DFT results

At the r2SCAN level, BeCd4Se2Te3 [Cm, monoclinic] shows a shortest distance between two atoms of 2.221 Å.